First-principles data

Calculations on a (111) superlattice of perovskite SrTiO3 and SrZrO3 (1 and 3 cation planes in turn, stress-free, space group P21/c, pseudocubic axes a ≤ b ≤ c, single domain at 0 K and fixed strain) with r2SCAN+rVV10 with PBEsol's Born charges and ε∞ (remark: not checked against measurements; omits the quantum motion that keeps real SrTiO3 non-polar) yield a permittivity between fields of ±1 MV/cm (normal to the layers) of 46.1, a polarization induced by 1 MV/cm (normal to the layers) of 3.99 μC/cm² and an energy density stored at 1 MV/cm (normal to the layers) of 1.98 J/cm³.